{"compound": "β-(Al0.375Ga0.625)2O3/β-(Al0.125Ga0.875)2O3 interface grown on β-(Al0.375Ga0.625)2O3(001)", "method": "a dielectric-dependent hybrid + spin-orbit coupling", "remark": "this method failed a lab check: barrier for holes", "valence band offset ΔE_v (positive if lower in β-(Al0.125Ga0.875)2O3) [eV]": -0.058}
{"compound": "Mo5Si3 on Si(111), with segregated In", "method": "r2SCAN", "γ_int [J m⁻²]": 1.37}
{"compound": "orthorhombic Sb2Se3(100) on a cubic TiCoSb(110) substrate", "method": "r2SCAN+rVV10", "work of separation per unit area [J m⁻²]": 1.77, "shortest film–substrate distance [angstrom]": 2.40, "interfacial dipole [eV]": 0.35}
{"compound": "hexagonal AuSn(10-10) on a tetragonal ZnGeAs2(101) substrate", "method": "r2SCAN+rVV10", "shortest film–substrate distance [angstrom]": 2.51, "interfacial dipole [eV]": -0.21}
{"compound": "crystalline Mo3NbN4 in contact with amorphous ZrO2, with 4.5 O/nm² at the interface", "method": "r2SCAN with HSE06 band edges", "remark": "a learned potential made the glass; doubtful", "hole barrier height [eV]": 3.31}
{"compound": "I41md NbAs(101) on P63/mmc Tm(0001)", "method": "r2SCAN+rVV10", "work of separation per unit area [J m⁻²]": 3.88, "shortest film–substrate distance [angstrom]": 2.64, "work function of NbAs minus that of Tm [eV]": 1.90}
{"compound": "interface between amorphous TiO1.45N0.36 and monolayer MoSe2", "method": "dielectric-dependent PBE0", "remark": "a learned potential made the glass; this method failed its lab check", "calculated insulator band gap [eV]": 3.437}
{"compound": "ZnSeTe (Te fraction 0.1875)/Ge interface grown on Ge(110)", "method": "HSE06 + spin-orbit coupling", "valence band offset ΔE_v (positive if lower in Ge) [eV]": -1.164, "calculated band gap E_g of ZnSe0.8125Te0.1875 [eV]": 2.020, "calculated band gap E_g of Ge [eV]": 0.716}